Task: estimate the DFT-HSE06 result for UO2Cl2 (No. 62).
Answer: theoretical minimum vertical gap between the valence and conduction bands 3.45 eV